Simulation summary

r²SCAN gives trigonal Sc2Se (space group P-3m1, no. 164) a Sc–Se nearest-neighbor distance of 2.71 Å.

r²SCAN predicts that monoclinic Ir8Ni3 (space group C2/m, no. 12) has a Ni–Ir nearest-neighbor distance of 2.63 Å and a distance between nearest iridium atoms of 2.64 Å.